Simulation summary

- GaN, Li interstitial defect complexed with Be incorporated on the Ga sublattice, charge 0, atom: Li with 5 N at 1.88 to 2.29 Å, 1 Be at 2.10 Å and 5 Ga at 2.27 to 2.61 Å, part of the defect: HSE06 ΔSCF on r2SCAN geometries (remark: such values missed their lab check, which had only other elements) Li 1s core-level binding energy shift relative to substitutional Li on the Ga site in charge state -2 3.30 eV
- beta-Ga2O3, vacancy on the O sublattice complexed with Li incorporated on the Ga sublattice, charge -2, on the O site with 3 Ga at 1.84 to 1.94 Å and the Ga site with 6 O at 1.94 to 2.07 Å, atom: Li with 5 O at 1.95 to 2.22 Å, part of the defect: r2SCAN ΔSCF (remark: such values missed their lab check, which had only other elements) Li 1s core-level binding energy shift relative to substitutional Li on the Ga site in charge state -2 0.33 eV, initial-state component of the Li 1s XPS chemical shift, referenced to lithium substituting for gallium in the -2 charge state 0.42 eV, final-state relaxation contribution to the Li 1s BE shift (reference: Li on the Ga sublattice at charge -2) -0.09 eV